Computed values

Crystal  Symmetry  Method  Computed band gap with SOC [eV]
Sn7Te10  R-3m  r2SCAN+rVV10  0.00
SnSc6As3P2  No. 12  r2SCAN  0.00